Simulation summary

Compound & Space group & Method & Result & measured \\
\hline
Pt$_{2}$Au$_{3}$ & R$\bar{3}$m & DFT (r2SCAN) & unscreened free-electron (Drude) plasma energy 6.28 eV; smallest principal Drude plasma energy ħω_p 5.82 eV; lowest plasmon energy 23.97 eV; negative of the ratio of the real to the imaginary part of the permittivity at 633 nm 0.75; percentage of solar radiation absorbed by an opaque slab 27 %; VLT (10 nm film) 27 % & - \\
LaCu$_{2}$F$_{8}$ & C2 & DFT (r2SCAN) & per-atom electron population of the occupied La(5d) states 0.8; E$_{F}$-referenced center of mass of the occupied La 5d partial DOS -4.31 eV; per-atom electron population of the occupied La(4f) states 0.2; E$_{F}$-referenced center of mass of the occupied La 4f partial DOS -3.54 eV; per-atom electron population of the occupied Cu(3d) states 8.8; E$_{F}$-referenced center of mass of the occupied Cu 3d partial DOS -3.42 eV & - \\
RbK3Br4 & Cmmm, orthorhombic & r2SCAN+rVV10 & density of states effective mass for electrons 0.38 m0; effective conduction band density of states (300 K) 5.9e+18 cm^-3; energy difference between the first and second conduction bands 1.10 eV; hole effective mass m$_{h}$* 3.0 m0; effective hole mass for density of states calculations 5.4 m0; effective density of states at the valence band edge at 300 K 3.2e+20 cm^-3 & - \\
Ti$_{5}$Pt$_{4}$Ga & P4/mmm & DFT (r2SCAN) & maximum integrated spin magnetization within an atomic sphere 0.74 Bohr magnetons & - \\
Cs$_{2}$BaBe$_{2}$F$_{8}$ & R$\bar{3}$m & DFT (r2SCAN) & calculated smallest direct gap 8.22 eV & - \\
K$_{5}$FeO$_{4}$ & Pbca & r2SCAN+U & formation energy per atom -1.54 eV/atom & - \\
TiRh$_{6}$Zn$_{5}$ & Cmmm & DFT (r2SCAN) & reflectivity (450 nm) 56 %; reflectivity (550 nm) 51 %; reflectivity (633 nm) 51 %; reflectivity (650 nm) 51 % & - \\
BiIn$_{2}$IrO$_{8}$ & Cmmm & hybrid DFT (HSE06) & largest absolute integrated magnetization in any Ir atomic sphere 0.89 Bohr magnetons; largest absolute integrated magnetization in any O atomic sphere 0.18 Bohr magnetons & - \\
zircon-type praseodymium orthovanadate & - & DFT (r2SCAN) & per-atom electron population of the occupied Pr(5d) states 1.1; centre of gravity of the occupied Pr 5d states with respect to the top of the valence band -2.37 eV; per-atom electron population of the occupied V(3d) states 2.9; centre of gravity of the occupied V 3d states with respect to the top of the valence band -2.82 eV; per-atom electron population of the occupied O(2p) states 4.8; centre of gravity of the occupied O 2p states with respect to the top of the valence band -1.75 eV & - \\
MgRh$_{3}$(SO$_{4}$)$_{6}$ & R3 & hybrid DFT (HSE06) & calculated bandgap 0.62 eV & - \\
Ba3YBi2O9 & P-3m1 & DFT (r2SCAN) & per-atom electron population of the occupied Bi(6p) states 1.2; E$_{F}$-referenced center of mass of the occupied Bi 6p partial DOS -5.32 eV; per-atom electron population of the occupied O(2p) states 5.1; E$_{F}$-referenced center of mass of the occupied O 2p partial DOS -3.25 eV & - \\
fluckite (CaMn(HAsO$_{4}$)$_{2}$·2H$_{2}$O) & - & r2SCAN+U+rVV10 shifted to the HSE06 gap & refractive index in the long-wavelength limit 1.65; ion-clamped dielectric constant 2.72; n(589 nm) 1.67; optical birefringence (λ → ∞) 0.021; birefringence (λ = 589 nm) 0.021; Abbe's number 53 & refractive index = 1.618 (fluckite, at 589 nm, least principal value) \\
ScFe$_{3}$ & R$\bar{3}$m & DFT (r2SCAN) & single-crystal elastic constant C11 203 GPa; single-crystal elastic constant C12 70.1 GPa; single-crystal elastic constant C13 77.8 GPa; single-crystal elastic constant C33 242 GPa; single-crystal elastic constant C44 59.9 GPa; single-crystal elastic constant C14 7.5 GPa & - \\
SrPoS$_{3}$ & Pna2$_{1}$ & r2SCAN+rVV10 & V$_{zz}$(Sr) -3.78 ×10²¹ V/m²; asymmetry parameter of the electric field gradient at Sr 0.79; Sr quadrupolar coupling constant C$_{Q}$ (absolute value) 27.9 MHz; highest zero-field quadrupole resonance frequency of the Sr nuclei 4.40 MHz; V$_{zz}$(Po) -17.6 ×10²¹ V/m²; asymmetry parameter of the electric field gradient at Po 0.57 & - \\
Rb$_{2}$KPa$_{3}$S$_{8}$ & R3m & r2SCAN+rVV10 & formation energy per atom -1.74 eV/atom & - \\
MgNi$_{3}$F$_{8}$ & R$\bar{3}$m & r2SCAN+U+rVV10 & net spin moment 0.50 Bohr magnetons per atom & - \\
AgIn2AsSe2 & I-4m2 & r2SCAN+rVV10 & centre of gravity of the occupied As 4s states with respect to the top of the valence band -10.85 eV; per-atom electron population of the occupied As(4p) states 3.8; centre of gravity of the occupied As 4p states with respect to the top of the valence band -2.84 eV; per-atom electron population of the occupied Se(4p) states 4.7; centre of gravity of the occupied Se 4p states with respect to the top of the valence band -2.91 eV & - \\
K$_{3}$TiO$_{3}$(NH$_{2}$) & P$\bar{1}$ & hybrid DFT (HSE06) & calculated smallest direct gap 5.31 eV; calculated fundamental gap including spin–orbit effects 5.30 eV & - \\
Mg$_{3}$Sb & Pm$\bar{3}$m & DFT (r2SCAN) & small-sphere absorption in water over the 400–700 nm range 14 μm²/μm³; small-sphere absorption in water over the 700–1350 nm range 3.2 μm²/μm³ & - \\
Zr$_{2}$Rh$_{2}$Cu$_{2}$InAl & P$\bar{4}$m2 & DFT (r2SCAN) & Fermi-level density of states 0.64 per eV per atom & - \\
V$_{2}$AuGa & P4/mmm & DFT (r2SCAN) & V$_{zz}$(V) 2.04 ×10²¹ V/m²; asymmetry parameter of the electric field gradient at V 0.32; V quadrupolar coupling constant C$_{Q}$ (absolute value) 2.56 MHz; highest zero-field quadrupole resonance frequency of the V nuclei 0.544 MHz; V$_{zz}$(Ga) -6.23 ×10²¹ V/m²; asymmetry parameter of the electric field gradient at Ga 0.00 & - \\
Ti$_{4}$AlSnC$_{2}$ & P$\bar{6}$m2 & DFT (r2SCAN) & mean atoms-in-molecules (AIM) charge on Ti 1.47 e; mean atoms-in-molecules (AIM) charge on Al -0.83 e; mean atoms-in-molecules (AIM) charge on Sn -0.87 e; mean atoms-in-molecules (AIM) charge on C -2.09 e & - \\
Y$_{2}$MnScS$_{6}$ & P2$_{1}$/c & DFT (r2SCAN) & hole eff. mass (b direction) 2.7 m0; m$_{h}$* (8° from a) 4.7 m0; hole effective mass at 8 degrees from the direction perpendicular to the ab plane 8.8 m0 & - \\
Rb$_{2}$CdPuS$_{4}$ & P2/m & r2SCAN+rVV10 shifted to the HSE06 gap & refractive index at 589 nm for light polarized almost perpendicular to the bc plane 2.21; refractive index at 589 nm at 3° to the c axis 2.28; refractive index at 589 nm for light polarized along b 2.33 & - \\
CaNbVO6 & P-31c & DFT (r2SCAN) & volume 12.5 Å³/atom & - \\
C$_{12}$H$_{13}$NOS & P2$_{1}$ & r2SCAN+rVV10 shifted to the HSE06 gap & refractive index at 589 nm for light polarized along b 1.74; 589 nm index of refraction with vibration direction nearly normal to (001) 1.83; 589 nm refractive index along an indicatrix axis inclined at 3° to a 1.89 & - \\
ScNiRuSi$_{2}$ & I$\bar{4}$m2 & DFT (r2SCAN) & bulk modulus B$_{0}$ 169 GPa & - \\
V2CrMn3 & P4/mmm & DFT (r2SCAN) & bulk modulus B$_{0}$ 93 GPa & - \\
Cu$_{2}$MgRh$_{4}$S$_{8}$ & R$\bar{3}$m & DFT (r2SCAN) & energy spacing of the two uppermost valence bands 0.05 eV & - \\
NbV2Mo & Pmma & DFT (r2SCAN) & V$_{zz}$(Nb) 1.58 ×10²¹ V/m²; asymmetry parameter of the electric field gradient at Nb 0.55; Nb quadrupolar coupling constant C$_{Q}$ (absolute value) 12.2 MHz; highest zero-field quadrupole resonance frequency of the Nb nuclei 1.99 MHz; V$_{zz}$(Mo) 4.31 ×10²¹ V/m²; asymmetry parameter of the electric field gradient at Mo 0.86 & - \\
PtAg$_{5}$Au$_{4}$ & P4/mmm & DFT (r2SCAN) & lightness in the CIE L*a*b* color space 88; CIE 1976 a* coordinate -3; b* (CIELAB color) 20; C* 20 & - \\
KNO3 & R3m & DFT (r2SCAN) & mean K Bader volume 19.7 Å³; mean N Bader volume 6.2 Å³; mean O Bader volume 16.5 Å³ & - \\